{"compound": "monoclinic CdIn2S2Se2", "space_group": "No. 5", "system": "lead replacing indium (PbIn) (site 1 of 2), 1 in 10", "method": "LDA", "remark": "doubtful: it includes the strain energy of another functional's geometry", "ΔE_sub [eV]": 1.48}
{"compound": "La2ScAlO6", "space_group": "P21/c", "system": "Sr substituting for Sc, 1 in 4", "method": "GGA-PBEsol", "ΔE_sub [eV]": 6.28}
{"compound": "tetragonal Co2FeMnNi4", "space_group": "No. 99", "system": "zinc replacing nickel (ZnNi) (next to 4 Co, 4 Fe and 4 Ni), 1 in 16", "method": "r²SCAN", "ΔE_sub [eV]": 0.07}
{"compound": "cubic Al2Ni6Y3", "space_group": "No. 229", "system": "tin replacing aluminum (SnAl), 1 in 8", "method": "PET-MAD-S 1.6 (machine-learned potential)", "ΔE_sub [eV]": 0.47}
{"compound": "chalcopyrite magnesium silicon phosphide", "system": "hafnium replacing magnesium (HfMg), 1 in 10", "method": "r²SCAN", "ΔE_sub [eV]": 1.81}
{"compound": "NpCu2Ge2", "space_group": "I4/mmm", "system": "Ni substituting for Cu, 1 in 10", "method": "LDA", "remark": "doubtful: it includes the strain energy of another functional's geometry", "ΔE_sub [eV]": -0.53}
{"compound": "Sr2Zn2As3", "space_group": "C2/m", "system": "Cd substituting for Zn (site 1 of 2), 1 in 12", "method": "GGA-PBEsol", "ΔE_sub [eV]": 0.18}
{"compound": "γ-trititanium pentoxide", "space_group": "No. 15", "system": "fluorine replacing oxygen (FO) (site 1 of 3), 1 in 20", "method": "r²SCAN", "ΔE_sub [eV]": 0.60}
{"compound": "rhombohedral ordered ScP0.5As0.5", "space_group": "No. 166", "system": "nitrogen replacing phosphorus (NP), 1 in 13", "method": "PET-MAD-S 1.6 (machine-learned potential)", "ΔE_sub [eV]": 0.61}
{"compound": "trigonal HfMo3Se2Te6", "space_group": "No. 156", "system": "antimony replacing tellurium (SbTe) (site 6 of 6), 1 in 24", "method": "optB88-vdW", "remark": "doubtful: it includes the strain energy of another functional's geometry", "ΔE_sub [eV]": 1.01}
{"compound": "γ-titanium aluminide", "space_group": "No. 123", "system": "germanium replacing aluminum (GeAl), 1 in 16", "method": "TM", "remark": "doubtful: it includes the strain energy of another functional's geometry", "ΔE_sub [eV]": -0.59}
{"compound": "tetragonal Hf2N5NbZr2", "space_group": "No. 107", "system": "carbon replacing nitrogen (CN) (next to 4 Hf and 2 Zr), 1 in 25", "method": "BEEF-vdW", "remark": "doubtful: it includes the strain energy of another functional's geometry", "ΔE_sub [eV]": 1.14}
{"compound": "orthorhombic magnesium orthosilicate", "space_group": "No. 36", "system": "tin replacing magnesium (SnMg) (4-fold site), 1 in 20", "method": "MACE-MPA-0 (machine-learned potential)", "ΔE_sub [eV]": 5.46}
{"compound": "orthorhombic ordered In0.5Ga0.5BP2", "space_group": "No. 38", "system": "hafnium replacing indium (HfIn), 1 in 4", "method": "LDA", "remark": "doubtful: it includes the strain energy of another functional's geometry", "ΔE_sub [eV]": -0.47}
{"compound": "rhombohedral CuNiSrZn", "space_group": "No. 160", "system": "lithium replacing zinc (LiZn), 1 in 8", "method": "GGA-PBEsol", "ΔE_sub [eV]": 0.85}
{"compound": "tetragonal Au14InZn", "space_group": "No. 123", "system": "palladium replacing gold (PdAu) (site 2 of 5), 1 in 28", "method": "r2SCAN+SOC", "remark": "doubtful: it includes the strain energy of another functional's geometry", "ΔE_sub [eV]": -0.35}